First-principles data

According to HSE06, a scandium dopant on a silicon site in orthorhombic Si2ON2 (Cmc21) has a minimum Sc–N interatomic distance in charge state -3 of 2.03 Å and a Sc off-site displacement, q = -3 of 0.49 Å. According to DD-RSH-CAM, Sc on Al's site in wurtzite AlN (P63mc) has a minimum Sc–N interatomic distance in charge state +1 of 2.01 Å, a Sc off-site displacement, q = +1 of 0.11 Å, a minimum Sc–N interatomic distance in charge state 0 of 2.02 Å, a Sc off-site displacement, q = 0 of 0.06 Å, a minimum Sc–N interatomic distance in charge state -1 of 2.05 Å and a Sc off-site displacement, q = -1 of 0.14 Å.